First-principles data

Crystal, Space group, Case, Method, Formation energy [eV per atom]
Pb7PtI16, P-1, without spin polarization, rev-vdW-DF2, -0.53